Simulation summary

3C-Ag (331) surface
functional: r2SCAN
work function Φ: 4.14 eV
expt.: Ag (Fm-3m): work function 4.74 eV

Hg3Zr (100) surface (space group Pm-3m, cubic)
functional: PBE
work function Φ: 4.14 eV

Nb3Sb4Te3 (321) surface (space group Im-3m, cubic)
functional: r2SCAN
work function Φ: 4.49 eV

ScPd (space group Pm-3m), (110) surface
functional: PBE
work function Φ: 3.59 eV

AcRh2Ge2 (space group I4/mmm), (001) surface
functional: r2SCAN
work function Φ: 1.80 eV

CsPtSb (10-12) surface (space group P6_3/mmc, hexagonal)
functional: PBE
work function Φ: 3.20 eV

InPd2Y (110) surface (space group Fm-3m, cubic)
functional: r2SCAN
work function Φ: 3.61 eV

Cs3Cu4Se4 (101) surface (space group P2/m, monoclinic)
functional: PBE
work function Φ: 3.33 eV

HgPt3Th (001) surface (space group I4/mmm, tetragonal)
functional: r2SCAN+rVV10
work function Φ: 4.52 eV

B19 IrMo (101) surface
functional: PBE
work function Φ: 4.39 eV

NbAs2 (space group C2/m), (20-1) surface
functional: r2SCAN+rVV10
work function Φ: 5.05 eV

CsCl-type LaAg (space group Pm-3m), (221) surface
functional: r2SCAN
work function Φ: 2.76 eV